{"formula": "4H-SiC", "case": "Mn(Si), 4H polytype, charge -1, spin 2, on the quasi-cubic site of Si, about Cs symmetry, nucleus: Si with 4 C at 1.83 to 1.90 Å, 3.09 Å from the atom with the most spin, mean of 2 alike, the lower in isotropic coupling's size of 2 such", "xc": "DD-PBE0 on HSE06 geometries", "integrated spin magnetization in the atom's Voronoi volume [electrons]": 0.021}